Within HSE, In3N6Sc2Y in Imm2 (remark: doubtful: it includes the strain energy of another functional's geometry) is found to have an energy relative to the P4mm ordering with 40% unlike pairs of 0.160 meV/atom.